[DD-PBE0] BeCaO2 (space group I-42d), under biaxial strain of +0.5% in the (001) plane: calculated band-gap energy = 7.57 eV
[GGA-PBEsol] antifluorite Mg2Ge (space group Fm-3m): mean atomic volume = 21.5 Å³/atom
[HSE06@PBE] Ga2InSe2Te, nanosheet, uniaxial strain of +3% in the sheet plane, transverse to the shortest primitive vector, no Poisson relaxation (remark: doubtful): ionisation energy = 5.67 eV
[GGA-PBEsol] FeMgPd6 (space group P4/mmm), under biaxial strain of +1% in the (001) plane: E_strained − E_unstrained = 1.242 meV per atom, half-trace of the in-plane stress tensor (compression negative) = 1.420 GPa
[rVV10] UCo6Ge6 (space group P6/mmm): E_f = -0.16 eV/atom
[r2SCAN meta-GGA] Mn5Ni (space group Amm2): mean atomic volume = 10.4 Å³/atom
[r2SCAN meta-GGA] Ca3PbSe4 (space group Imma): orientationally averaged effective hole mass (harmonic average) = 0.210 m₀, relative energy vs. P4/mmm ordering = 0.070 meV per atom
[r²SCAN+rVV10] Sc2CdGeO5 (space group P3m1): E_f = -2.48 eV/atom